DFT results

At the DFT (PBEsol) level, Fe6C3N2 (R-3m) (at 6 GPa) shows a density of states within about 0.4 eV of the Fermi level of 0.757 states/eV per atom.